First-principles data

| compound | symmetry | system | functional | remark | specific surface energy [J/m2] |
|---|---|---|---|---|---|
| Cs2 O1 (11$\bar{2}$0) surface | R$\bar{3}$m, no. 166 | 12.8 Å thick layer | DFT (PBE) | - | 0.14 |
| As1 Ni1 Se1 (001) surface | P2$_1$3, no. 198 | 8.8 Å thick layer | DFT (r2SCAN) | doubtful: it includes the strain energy of another functional's geometry | 0.53 |
| Sc1 Si2 V1 (100) surface | Pmn2$_1$, no. 31 | 7.2 Å thick layer | optB88-vdW | doubtful: it includes the strain energy of another functional's geometry | 1.80 |
| orthorhombic InS (010) surface | - | 10.7 Å thick layer | DFT (PBEsol) | - | 0.78 |